First-principles data

[PBEsol] LuNbO4 in P2/c: shear modulus (VRH average) = 67.88 GPa, E_Hill = 179.0 GPa, Poisson's ratio from the Hill-averaged bulk and shear moduli = 0.319, vL (polycrystal) = 5.684 km/s, aggregate shear-wave velocity VS = 2.933 km/s
[SevenNet-0 (machine-learned potential)] bcc Fe in Im-3m: shear modulus (VRH average) = 55.56 GPa, E_Hill = 139.7 GPa, C11 = 120.9 GPa, C12 = 83.15 GPa, C44 = 110.1 GPa [expt.: shear modulus = 82 GPa (α, 293 K), Young's modulus = 210 GPa (α, 293 K), C11 = 234 GPa (bcc, single crystal, 298 K), C12 = 140 GPa (α, 298 K), C44 = 118 GPa (bcc, single crystal, 298 K)]